Computed values

MoN(0001)/w-Al0.86Sc0.14N(0001)/MoN(0001) junction in short circuit with Mo termination of both electrodes, 8 cation planes thick, ordered alloy with zigzag chains of the rarer cation, NiAs-type MoN strained to fit the film, abrupt single-domain model, at the interface that the polarization points away from | r2SCAN+rVV10 (remark: not checked against measurements) | areal density of contacts between scandium in the film and molybdenum in the electrode: 6.6 per nm² | length of the shortest contact between scandium in the film and molybdenum in the electrode: 2.92 Å | ⟨d⟩ of Sc(film)–Mo(electrode) contacts: 3.18 Å
elementary step Si2H6* → SiH3SiH2* + H* on Mo3Si(110) (Si termination) with N(CH3)2 pre-adsorbed at 3.7 per nm², 1.35 nm² cell | harmonic transition-state theory on optB88-vdW//rev-vdW-DF2 (remark: the same calculation in rev-vdW-DF2 missed its lab check on clean surfaces' barriers; the saddle has no imaginary mode on a rigid slab; the layer rearranges into a higher form than its reference, and a lower one may exist; the search may have missed a lower arrangement of the layer) | log10 of the reactive uptake coefficient at 300 °C, excluding site blocking by the layer: 0.0
amorphous phase of In-Ga-Zn-O with 3:1:1 cation stoichiometry, O atom (neighbours In at 2.04 Å (which has 4 O), In at 2.12 Å (5 O), In at 2.15 Å (5 O); 2.58 Å from the defect) at an O vacancy (charge +2; the missing O was bonded to 3 In; nearest metals In at 2.4 Å, In at 2.5 Å, In at 3.0 Å, Zn at 3.1 Å and In at 3.2 Å), 1 eV broadening, energy scale calibrated to ZnO's measured peak | LAK with a full core hole on r2SCAN geometries (remark: not checked against measurements; a learned potential made the glass) | oxygen K-edge photoabsorption cross section at peak 1 of 2: 1.17 Mb | O K-edge XAS intensity at the top of peak 2 of 2 (as a cross section): 0.68 Mb
amorphous In-Zn oxide (In:Zn = 1:2), O atom (bonded to 2 In and 2 Zn; 2.84 Å from the defect) at an O vacancy holding two H (charge +2; as one H on metal and a hydroxyl; the missing O was bonded to 2 In and 1 Zn; nearest metals Zn at 1.9 Å, In at 2.0 Å, In at 2.0 Å, In at 3.2 Å and Zn at 3.9 Å) | HSE06 on r2SCAN geometries (remark: such values missed their lab check; a learned potential made the glass) | ¹⁷O C_Q: -3.75 MHz
amorphous phase of In-Ga-Zn-O with 1:3:6 cation stoichiometry, O atom (bonded to 1 In, 1 Ga and 1 Zn; 2.56 Å from the defect) at interstitial H (charge -1; as H on metal; nearest metals Ga at 1.6 Å, Ga at 2.0 Å, Ga at 2.9 Å, In at 3.0 Å and Zn at 3.3 Å) | LAK on r2SCAN geometries (remark: such values missed their lab check; a learned potential made the glass; usually not the lowest form at this charge) | ¹⁷O C_Q: 4.67 MHz
freestanding ZrO2 membrane with (110) faces and 6 cation layers, derived from the tetragonal P42/nmc polymorph, indexed on a 3.6 × 3.6 × 5.2 Å cell, with 1 H2O taken up on each face per 26 Å² cell | PBEsol on r2SCAN+rVV10 geometries (remark: the same calculation in r2SCAN+rVV10 missed its lab check; the bare film is only metastable; it may have no barrier to the lower form; only metastable) | adsorption energy per H2O relative to the bare film (negative if favorable): -1.808 eV
In4AsP3 in P-43m, No. 215, substitutional Bi impurity at the P site, an ordered alloy | DD-RSH-CAM | d_min(Bi–In), q = 0: 2.79 Å | off-centre displacement of the Bi atom at charge 0: 0.01 Å
Hf on Si's site near the interface of HfO2 on Si(001), 1.3 Å into the Si from interface 2, the lower (001) face of Si against HfO2, at a site bonded to 4 Si, Fermi level at the VBM of Si, against hcp Hf and Si | HISS (remark: one site in one model; includes a wider rearrangement of the stack; its depth differs with its charge; a hybrid's energy for a metal is a doubtful reference; not checked against measurements) | E^f (q = +1): 2.07 eV
hydrogen-terminated silicon (111) with one Si-H bond per top-layer atom, etch step (*Si)3SiH + Br(g) → (*Si)3Si• + HBr(g) (Br• taking H), 1.15 nm² cell | RPBE//r2SCAN+rVV10 (remark: not checked against measurements; without the halogen atom's spin-orbit coupling) | energy of the separated products relative to the separated reactants: -0.52 eV
an extra Bi atom in amorphous La2O3, Fermi level at mid-gap | r2SCAN+rVV10 on r2SCAN geometries (remark: not checked against measurements; a learned potential made the glass) | charge state with the lowest formation energy: 1 e
alpha-Al2O3, substitutional C impurity at the O site, net spin 1 μB at charge +3 and 0 μB at charge +2 | DD-r2SCAN (remark: it has rearranged away from the named sites; such values missed their lab check) | ΔE_rel at q = +3, initial geometry q = +2: 1.85 eV | Huang-Rhys parameter for charge state +3, from the relaxed geometry of charge state +2: 24 | effective phonon energy at charge +3, +3/+2 configuration coordinate: 71 meV | ΔE_rel at q = +2, initial geometry q = +3: 1.84 eV | Huang-Rhys parameter for charge state +2, from the relaxed geometry of charge state +3: 25 | effective phonon energy at charge +2, +3/+2 configuration coordinate: 69 meV
Al7BN8 in Cm, No. 8, substitutional Mn impurity at the Al site, an ordered alloy, on the 4b site with 4 N neighbours at a mean 1.90 Å | DD-RSH-CAM (remark: less sure for a partly filled d or f shell; this method missed its lab check) | trap level Et − Ev (2+/+): 0.95 eV | trap depth Ec − Et (2+/+): 4.94 eV | trap level Et − Ev (+/0): 1.45 eV | trap depth Ec − Et (+/0): 4.44 eV | trap level Et − Ev (0/−): 2.27 eV | trap depth Ec − Et (0/−): 3.63 eV
amorphous In-Zn oxide (In:Zn = 5:1), O atom (bonded to 3 In at 2.04 to 2.12 Å), defect-free, quenched sample 3 | HSE06 on r2SCAN geometries (remark: such values missed their lab check; a learned potential made the glass) | ¹⁷O C_Q: 5.03 MHz
ZnO, native O interstitial, net spin 1 μB at charge +1 and 0 μB at charge 0 | HISS (remark: such barriers missed their lab check, and real ones can be far lower) | classical thermal barrier for electron capture from the 1D configuration-coordinate model, starting charge state +1: 0.14 eV | Marcus electron-capture barrier, q = +1: 0.22 eV | classical h⁺ capture barrier (CCD curve crossing, q_initial = 0): 0.01 eV | Marcus barrier height for hole trapping at the defect with charge 0: 0.02 eV
WSi2 in I4/mmm, No. 139, Os_i migration | RPBE on r2SCAN geometries (remark: not checked against measurements; may not be converged with the cell's size) | dissolution energy of Os at the rate-limiting saddle point (reference: bulk osmium): 8.58 eV
intergranular Si in bcc W (Σ19 (116)[1-10] symmetric tilt boundary), substituting for W, 1.62 solute atoms per nm² | LAK + Landauer transport (remark: the same calculation in r2SCAN missed its lab check on pure metals' clean boundaries; the functionals differ widely on the added resistance; may not be converged) | change in specific resistance relative to the clean grain boundary: -0.090 fΩ m² | resistance–area product (RA): 1.48 fΩ m² | average reflection probability R: 53.4 % | Landauer conductance per unit area: 0.3604 ×10¹⁵ S/m²
AlN, substitutional C impurity at the N site next to a substitutional Ti impurity at the Al site, charge +1, spin 1/2, about C3v symmetry, nucleus: N with 4 Al at 1.89 to 1.90 Å, 3.0 Å from the atom with the most spin, mean of 3 alike | r2SCAN on HSE06 geometries | quadrupolar coupling constant CQ for nitrogen-14: 0.36 MHz | site spin magnetisation (Voronoi-cell integration): 0.056 electrons
RhCl(CO)2* → Rh(CO)2* + Cl* on Rh(211) precovered with 11.2 H/nm², 1.07 nm² cell | harmonic transition-state theory on RPBE//rev-vdW-DF2 (remark: the barrier may be too high, as the path starts above the reactants' lowest state; any barrier to entering the layer is left out; may be too fast, as any rise to the separated fragments isn't counted) | log10 of the reactive uptake coefficient at 300 °C, excluding site blocking by the layer: 0.0
Si2H6 adsorbed on a silicon-terminated NiSi2(111) slab precovered with 15.6 nickel atoms per nm², 1.15 nm² cell | optB88-vdW//rev-vdW-DF2 (remark: the same calculation in rev-vdW-DF2 missed its lab check on clean surfaces; the surface itself rearranges; an adsorbate has partly split) | adsorbate binding energy (negative = attractive): -2.19 eV
pristine TiN(100), N atom (bonded to 2 C and Ta; N-C 1.44 Å, N-Ta 2.06 Å) of intact adsorbed Ta(NMe2)5, coverage 0.86 per nm² | r2SCAN ΔSCF on r2SCAN+rVV10 geometries (remark: not checked against measurements) | initial-state part of the N 1s shift (relative to N bonded to 2 C and Ta in gaseous Ta(NMe2)5, a mean over 5 such atoms, after adding the adsorbate-free surface's work function): -0.10 eV
elementary step Si3H8* → SiH3SiH2SiH2* + H* on NbSi2(10-12) (Si termination) with N(CH3)2 pre-adsorbed at 3.9 per nm², 1.53 nm² cell | RPBE//rev-vdW-DF2 (remark: the surface itself rearranges; the layer rearranges into a higher form than its reference, and a lower one may exist; it binds differently on the clean surface) | difference in gas-referenced transition-state energy between the covered and clean surfaces (covered − clean): 1.59 eV
outward diffusion of N at the Si/Ti-terminated Ti5Si3(0001) surface, 2.1 N atoms/nm², from its most stable site 2.15 to 4.3 Å deep to that up to 2.15 Å deep | r2SCAN+rVV10 + harmonic transition-state theory on rescaled rev-vdW-DF2 geometries and vibrations (remark: not checked against measurements; the slab may have a lower magnetic state) | base-10 logarithm of the rate constant in s⁻¹ at 200 °C: -24.0 | base-10 logarithm of the rate constant in s⁻¹ at 300 °C: -17.5 | base-10 logarithm of the rate constant in s⁻¹ at 400 °C: -13.0
Mo diffusion in bulk hcp Ru | DFT-PBEsol (remark: the same calculation in r2SCAN missed its lab check) | activation enthalpy of diffusion, including any defect formation enthalpy: 5.55 eV
α-cristobalite SiO2 (101) with silanol number αOH = 4.9 nm⁻² (single silanols), Al atom (in AlCl; bonded to Cl, and to 3 O of the surface) of the adsorbed product of the step O-H* + O-AlCl2* → (O)2AlCl* + HCl (earlier: AlCl3 monomer binds at O-H and loses Cl as HCl), coverage 0.61 per nm² | r2SCAN ΔSCF on r2SCAN+rVV10 geometries (remark: not checked against measurements; the product may have lower forms) | Al 2p3/2 binding energy shift relative to Al bonded to 3 Cl in gas-phase AlCl3: -1.79 eV | initial-state part of BE(Al 2p3/2) − BE(2p3/2 of Al bonded to 3 Cl in AlCl3 gas): -1.32 eV | Al 2p3/2 core-level shift minus its initial-state part, relative to Al bonded to 3 Cl in gas-phase AlCl3: -0.47 eV
Ge(100)-2×1 covered by OH and H (one each per dimer), same-side OH arrangement along the dimer row, reaction O-H* + ZnEt2 → O-ZnEt* + C2H6 (first ligand exchange), 1.28 nm² cell | ωB97M-V//r2SCAN+rVV10 (remark: r2SCAN+rVV10 missed its lab check on barriers) | surface reaction barrier from the adsorbed reactant, E_act: 0.88 eV | saddle-point energy relative to the separated reactants: 0.10 eV | reverse reaction barrier relative to the adsorbed product state: 1.68 eV | energetic span of the reaction path, desorption included (largest rise from any state to a later one): 0.88 eV
polar orthorhombic (Pca21) HfO2 with uncompensated vacancies on 3.12% of the O sites, (111) film at +2% biaxial strain, Hf32O62 cell, uniform polarization reversal with oxygen crossing the cation planes, through Pbcm | DFT (LDA) (remark: not checked against measurements) | switching barrier Eb: 164.8 meV per formula unit | reaction energy of polarization switching, E_final − E_initial, without dopant rearrangement: 0.0 meV per formula unit | c-axis spontaneous polarization, half the polarization change on switching: 68.8 μC cm⁻²
hydroxyl-covered (0001) face of hexagonal La2O3 with an areal density of 10.0 OH nm⁻², reaction O-H* + O-AlMe(OiPr)* → (O)2Al(OiPr)* + CH4 (later ligand exchange; following O-H* + AlMe2(OiPr) → O-AlMe(OiPr)* + CH4; the grafted Al is bonded to one O and one OH of the surface), 1.20 nm² cell | r2SCAN+rVV10 (remark: this method missed its lab check on barriers; may be largely strain) | E_act: 1.50 eV | reverse reaction barrier relative to the adsorbed product state: 1.67 eV
C in Fd-3m, B on C's site next to O on C's site, charge -2, spin 1/2, about C1 symmetry, nucleus: C with 4 C at 1.47 to 1.55 Å, 1.47 Å from the atom with the most spin, the higher in isotropic coupling's size of 2 such | r2SCAN on HSE06 geometries (remark: in a test radical the isotropic part was over 25% off the all-electron value) | A_iso(¹³C): -27.2 MHz | dipolar ¹³C hyperfine coupling constant T (A∥ = a_iso + 2T): 1.05 MHz
gas-phase protolysis Ru(MeCp)2 + HCl → Ru(MeCp)Cl + MeCpH, MeCpH: 1-methylcyclopentadiene | ωB97X-D3(BJ) | Ru–C bond distance (reacting bond, first reactant): 2.16 Å | Mayer bond order (MBO) of the reactive Ru–C bond in the first reactant: 2.42 | Hirshfeld charge of Ru in the first reactant: 0.30 e | internuclear distance of the reacting H–Cl bond in the second reactant: 1.28 Å | Mayer bond index for the H-Cl bond that reacts in the second reactant: 0.99
In-Ga-O in the amorphous phase (In:Ga at. ratio 2:1), O atom (neighbours Ga at 1.87 Å (which has 4 O), Ga at 1.92 Å (5 O), In at 2.10 Å (6 O); 2.48 Å from the defect) at an O vacancy (charge +2; the missing O was bonded to 1 In and 2 Ga; nearest metals Ga at 2.1 Å, In at 2.2 Å, Ga at 2.6 Å, Ga at 2.8 Å and In at 3.6 Å) | LAK on r2SCAN geometries (remark: such values missed their lab check; a learned potential made the glass; includes a lasting rearrangement of the glass) | ¹⁷O C_Q: 4.92 MHz | asymmetry parameter of the nuclear quadrupole interaction: 0.34
CH3CHO on η2-CuAl(001) with mixed Al/Cu termination (cell axes ordered b < c < a) | rev-vdW-DF2 | change in zero-point energy upon adsorption: 0.05 eV | net adsorbate charge (Bader partitioning of the electron density): -1.40 e | work function shift on adsorption at 1 adsorbate per 1.23 nm²: 0.27 eV | maximum harmonic vibrational wavenumber of the adsorbate: 2990 cm^-1
SiC in F-43m, interstitial Li at the Si core of the 90° Shockley partial, Burgers vector 1/6⟨112⟩, line along ⟨110⟩, glide plane (111), core structure: glide set, with the double-period reconstruction, one defect per 12.3 Å of line | DFT (r2SCAN) (remark: this method missed its lab check in Si) | segregation energy to the dislocation with EF at VBM + 0.52 eV, sign chosen so that positive means attraction: 0.51 eV | segregation energy to the dislocation with EF at VBM + 1.72 eV, sign chosen so that positive means attraction: 0.51 eV